Computed values

compound & space group & system & theory & remark & result \\
\hline
vacuum-separated Hf0.5Zr0.5O2 (001) slab containing 6 cation planes and constructed from the tetragonal structure (space group P42/nmc) & - & hkl in the 3.6 × 3.6 × 5.2 Å setting, alternating-plane Hf/Zr ordering, in-plane lattice free to relax, areas as cut from the crystal, unpassivated & HSE06 on r2SCAN+rVV10 geometries & not checked against measurements; the film left that phase as it relaxed, and what it became depends on the search & slab energy in excess of the bulk crystal divided by the total area of both surfaces 0.631 J/m2; ΔE vs. bulk monoclinic (P21/c) 292.7 meV per cation \\
niobium & Im-3m & freestanding 1.82-nm-thick (111)-oriented thin film, 19 atomic layers thick, [1-21] transport direction, T = 300 K & RPBE on rescaled r2SCAN geometries & not checked against measurements; functionals differ widely on its moments & ballistic conductance per unit width 15.1 G₀/nm; conductance per unit cross-section in the ballistic limit 0.639 ×10¹⁵ S/m²; ballistic conductance per unit area relative to bulk 0.346; electrical conductivity normalized to the bulk value for the same constant relaxation time 0.152 \\
zinc-blende ZnS & F-43m & Ar interstitial & DD-RSH-CAM & - & Ar–Zn nearest-neighbour bond length for charge +2 2.52 angstrom; Ar–Zn nearest-neighbour bond length for charge 0 2.49 angstrom \\
amorphous 5:1:6 indium-gallium-zinc oxide & - & O atom (bonded to 2 In and 1 Zn; 3.47 Å from the defect) at an O vacancy holding one H (charge -1; as H on metal; the missing O was bonded to 3 In and 1 Zn; nearest metals Zn at 1.7 Å, In at 1.9 Å, In at 2.7 Å, Zn at 3.1 Å and In at 3.2 Å) & HSE06 on r2SCAN geometries & such values missed their lab check; a learned potential made the glass; metals trap two of the electrons, and in HSE06 such forms are almost never as stable as charge +1 & ¹⁷O quadrupolar coupling constant C_Q 4.15 MHz \\
zincite (zinc oxide) & - & In atom occupying a Zn lattice site neighboring an O-site vacancy, total magnetic moment 1 μB for q = +2 and 0 μB for q = +1 & DD-r2SCAN & one charge is never the lowest (negative U); the pair isn't bound at some charges & charge-state transition level (2+/+) referenced to the VBM 1.05 eV; charge-state transition level (2+/+) under the CBM 2.30 eV \\
wurtzite aluminum nitride & P63mc & Ca atom occupying an Al lattice site neighboring a Si atom occupying an Al lattice site, charge +1, C1 symmetry, local vibrational mode: the only one, mainly a stretch of N-Si & r2SCAN meta-GGA & may lie within the host's longitudinal optical band & modal KE fraction (N neighbour, 1.71 Å from defect Si) 0.62; kinetic energy distribution (KED) fraction for the Si atom in the defect 0.18 \\
amorphous In-Ga-Zn oxide (In:Ga:Zn = 10:1:1) & - & O atom (bonded to 3 In and 1 Ga; 3.28 Å from the defect) at an O vacancy (charge +2; the missing O was bonded to 4 In; nearest metals In at 2.3 Å, In at 2.5 Å, In at 2.5 Å, In at 3.1 Å and In at 3.6 Å) & r2SCAN meta-GGA & such values missed their lab check; a learned potential made the glass & ¹⁷O quadrupolar coupling constant C_Q 3.40 MHz; EFG asymmetry parameter η 0.77 \\
post-reactive complex for MoF5 + BCl3 → MoClF4 + BCl2F (ligand exchange, gas phase) & - & multiplicity = 2 & ωB97X-D3(BJ) & - & r(B–F) for the bond made in the reaction 1.36 angstrom; Mayer bond index of the B-F bond that the reaction creates 1.00 \\
amorphous In-Ga-O with In:Ga = 2:1 & - & In atom (bonded to 6 O; 3.05 Å from the defect) at interstitial H (charge +1; as a hydroxyl; nearest metals Ga at 2.4 Å, In at 2.6 Å, Ga at 2.8 Å, Ga at 2.9 Å and In at 3.0 Å) & HSE06 on r2SCAN geometries & such values missed their lab check, which had only other elements; a learned potential made the glass & ¹¹⁵In NMR quadrupolar coupling parameter C_Q 236 MHz \\
fluorinated TiO2(anatase)(101), 5.2 terminal / 5.2 bridging F per nm², with 0.9 O per nm² replaced by 2 F each & - & 1.16 nm² surface cell & HSE06//r2SCAN+rVV10 & a rebuilt layer, which a real surface needn't reach & valence band maximum of the slab's upper half relative to vacuum -10.19 eV; lowest empty level of the top half of the slab, measured from vacuum -6.22 eV \\
clean GaSb(110) surface & - & reaction As2(g) → As2* (adsorption of a growth species), 1.58 nm² surface cell & RPBE//r2SCAN+rVV10 & not checked against measurements; includes a rearrangement of the surface & reaction energy for adsorption (negative if exothermic) -0.62 eV \\
interstitial H near the interface of SiO2 on Si(110) & - & 4.4 Å into the amorphous SiO2 from interface 1, bonded to 1 O at charge +1, bonded to 1 Si at charge -1 & r2SCAN meta-GGA & one site in one model; one charge is only metastable; its rebonding leaves an atom further out short of a bond; the same calculation in HSE06 missed its lab check & Fermi energy relative to the Si VBM at which charge states 0 and -1 are equally stable -0.73 eV \\
beta-silicon nitride & P63/m & B atom occupying a Si lattice site neighboring a N-site vacancy, N site with 3 Si ligands, mean bond length 1.73 Å, net spin moment 0 μB when the charge is 0 and 1 μB when it is -1 & DD-r2SCAN & one charge is never the lowest (negative U) & generalised configuration coordinate offset ΔQ between the 0 and -1 charge states 1.76 amu^½ Å; max. atomic displacement, 0/-1 0.22 angstrom \\
Ga atom inserted into amorphous La2Si2O7 & - & charge state +3, averaged over cells & r2SCAN meta-GGA & a learned potential made the glass & Ga Bader charge, transition-state configuration of migration 1.90 e; saddle-point net spin moment for migration 0.0 Bohr magnetons; first-neighbor distance of Ga at the saddle point for migration 1.75 angstrom; strain energy of the glass at the transition state of migration 6.92 eV \\
bcc Fe & Im-3m & Sc on Fe's site & DFT (PBEsol) & the same calculation in RPBE missed its lab check & relaxation volume 6.6 Å³; slope of the defect formation energy versus biaxial strain in the (110) plane (tensile positive) -115 meV/%; dE_f/dε (uniaxial stress ∥ [100], tensile ε > 0) -28 meV/% \\
rhombohedral Bi2Se3 & R-3m & interstitial Li & r2SCAN+rVV10 with HSE06 band edges + a hydrogenic model with r2SCAN's band mass & a lower state may be missing; spin-orbit coupling matters here, and is left out; this method missed its lab check & charge-state transition level (+/0) referenced to the VBM 0.81 eV; donor ionization energy (+/0) 0.00 eV \\
amorphous Ga-Zn oxide (Ga:Zn = 1:1) & - & Ga atom (with a share of the trapped electrons; neighbours O at 1.85, 1.86 and 2.13 Å; nearest metal Ga at 2.41 Å; 2.76 Å from the defect) at interstitial H (charge -1; as a hydroxyl; nearest metals Zn at 2.2 Å, Zn at 2.5 Å, Ga at 2.7 Å, Ga at 2.8 Å and Ga at 3.0 Å) & r2SCAN meta-GGA & such values missed their lab check; a learned potential made the glass; metals trap two of the electrons & C_Q(⁷¹Ga) 34.4 MHz; EFG asymmetry parameter η 0.70 \\
the aqueous cleavage of the Si-N bond of Si(OH)3-N(CH3)SiH3 (a cluster model of SiCN) by water (helped by H3PO4) & - & 3 further explicit waters, etchant at 1 mol/L, associative path & PBE0-D3(BJ)/SMD//B3LYP-D4 & this method missed its lab check; another of the molecules may react from a side branch more easily; ωB97M-V's Si-N barriers are far below those from measured etch rates & effective activation Gibbs energy at 25 °C (maximum rise above the lowest preceding minimum, reactants included) 33.9 kJ mol⁻¹; decadic logarithm of the Eyring–Polanyi rate per bond in s⁻¹ at 25 °C with etchant at 1 mol dm⁻³ 6.8 \\
amorphous Ga-Zn-O with Ga:Zn = 1:5 & - & Zn atom (bonded to 4 O at 1.95 to 2.09 Å) (the higher in coupling of 2 such), quenched structure 6, no defects & LAK on r2SCAN geometries & such values missed their lab check; a learned potential made the glass & ⁶⁷Zn NMR quadrupolar coupling parameter C_Q 41.3 MHz \\
magnesium oxide & Fm-3m & Fe atom occupying a Mg lattice site, charge +1, spin 5/2, about Oh symmetry, nucleus: Fe with 6 O at 2.05 Å, part of the defect and with the most spin & r2SCAN on HSE06 geometries & transition-metal guests' couplings missed their lab check; the orbital term is left out, and may be large & isotropic ⁵⁷Fe hyperfine coupling constant A_iso -16.6 MHz; iron-57 axial hyperfine constant (A∥ − A_iso)/2 0.00 MHz \\
amorphous In-Ga-O with In:Ga = 1:5 & - & H atom (of a hydroxyl; nearest O at 0.998 and 1.68 Å; its O has Ga at 1.99 Å (which has 5 O), Ga at 1.99 Å (4 O), Ga at 2.03 Å (5 O)) at an O vacancy with two H 4.2 and 7.2 Å away (charge +2; as one H on metal and a hydroxyl; the missing O was bonded to 3 Ga; the metals nearest to the vacant site are Ga at 1.9 Å, Ga at 2.2 Å, Ga at 2.3 Å, Ga at 3.0 Å and Ga at 3.0 Å) & HSE06 on r2SCAN geometries & such values missed their lab check, which had only other elements; a learned potential made the glass & nuclear quadrupole coupling constant C_Q of ²H 0.191 MHz; EFG asymmetry parameter η 0.14 \\
β-gallium oxide & - & Nb atom occupying a Ga lattice site, Ga site with 6 O ligands, mean bond length 2.00 Å, net spin moment 0 μB when the charge is +2 and 1 μB when it is +1 & HISS & such barriers missed their lab check, and real ones can be far lower & classical barrier to electron trapping by the defect in charge state +2, from configuration-coordinate curves 0.10 eV; activation barrier for capture of an electron at charge +2, Marcus model 0.11 eV \\
Hf(NMe2)4 adsorbed on Pt(111), with a quarter layer of O in fcc hollows (2×2) & - & molecular adsorption, coverage 0.94 nm⁻² & r2SCAN+rVV10 & partly dissociated, with a bond stretched by over 18%; at best metastable, as a reacted form is lower in r2SCAN+rVV10; a bond of the surface opens & deformation energy of the substrate 2.82 eV; E_def(adsorbate) 3.64 eV; interaction energy of the deformed adsorbate and surface -9.68 eV; dispersion component of the adsorption energy from the nonlocal correlation functional -1.34 eV \\
dangling bond of Ge3≡Ge• type near the Ge(001)/SiO2 interface & - & 1.1 Å into the Ge from interface 2, total charge 0, reaction: Ge• + HF → Ge-F + H & RPBE & one path at one site in one model; not checked against measurements & reaction energy ΔE_r (E_FS − E_IS) 2.08 eV \\
bare Si0.5Ge0.5(100), with buckled dimers (p(2×2)) & - & Ga atom (in C4H10Ga; bonded to 2 C, and to Ge of the surface) of reacted GaEt3 (split into C4H10Ga (on Ge) and C2H5 (on Si)), coverage 0.82 per nm² & PBEsol ΔSCF on r2SCAN+rVV10 geometries & not checked against measurements; one random arrangement of the alloy; other products may be lower & Ga 2p3/2 BE shift relative to Ga with 3 C neighbors in free GaEt3 molecules -0.95 eV \\
hafnium silicate & I41/amd & Al atom occupying a Si lattice site neighboring a Ti atom occupying a Hf lattice site, charge +2, spin 3/2, about C1 symmetry, nucleus: Ti with 7 O at 1.93 to 2.30 Å, part of the defect, 4.64 Å from the atom with the most spin & HSE06 hybrid DFT & not checked against measurements; the sign means little, as η is near 1 & ⁴⁷Ti quadrupolar coupling constant -35.2 MHz; EFG asymmetry parameter η 0.93 \\
As substituting for Si at the Σ3 (112)[1-10] symmetric tilt grain boundary in diamond-cubic Si & - & substituting on the most open Si site, charge 0, one solute atom per 1.45 nm² & r2SCAN meta-GGA & not checked against measurements; a carrier is delocalized, so it depends on the cell's size & ΔE_seg (bulk Si substitutional reference, negative = exothermic segregation) 0.04 eV \\
the gas-phase protolysis GaFI2 + HI → GaI3 + HF & - & - & transition-state theory with Eckart tunneling on ωB97M-V//ωB97X-D3(BJ) & this method missed its lab check on rates; overstated, as the saddle lies below the reactants & log₁₀ of the second-order rate constant (cm³ molecule⁻¹ s⁻¹) in the infinite-pressure limit at 100 °C -12.9; log₁₀ of the second-order rate constant (cm³ molecule⁻¹ s⁻¹) in the infinite-pressure limit at 200 °C -13.1; log₁₀ of the second-order rate constant (cm³ molecule⁻¹ s⁻¹) in the infinite-pressure limit at 300 °C -13.2; log₁₀ of the second-order rate constant (cm³ molecule⁻¹ s⁻¹) in the infinite-pressure limit at 400 °C -13.2 \\
gaseous SiFBr3 & - & name: tribromofluorosilane & G0W0@ωB97X-D3(BJ)//ωB97X-D3(BJ) & not checked against measurements & negative of the energy of occupied level 9 relative to vacuum, counted from the highest, degenerate levels grouped 24.7 eV; negative of the energy of occupied level 10 relative to vacuum, counted from the highest, degenerate levels grouped 25.7 eV; negative of the energy of occupied level 11 relative to vacuum, counted from the highest, degenerate levels grouped 38.0 eV \\
bare monoclinic ZrO2(001) & - & ordered monolayer of the amine C6H7N (R-NH2 → RNH2*, R = phenyl) & optB88-vdW on rev-vdW-DF2 geometries & this kind of calculation missed its lab check; at one density or more, includes a rearrangement of the surface & energetically most favourable coverage on a per-molecule basis, of 2.48 and 3.73 2.48 molecules/nm² \\
rhombohedral YOF & R-3m & Bi on Y's site & DD-RSH-CAM & spin-orbit coupling matters here, and is left out; a charge may not be stable; the host's gap may be too wide & charge-state transition level (+/0) referenced to the VBM 2.51 eV; donor ionization energy (+/0) 6.01 eV \\
bcc W Σ3 (112)[1-10] symmetric tilt grain boundary containing Ge solute & - & solute on the most highly compressed W site, 0.74 nm² of boundary per solute atom & r2SCAN meta-GGA & this method missed its lab check & ΔE_seg (bulk W substitutional reference, negative = exothermic segregation) -0.01 eV \\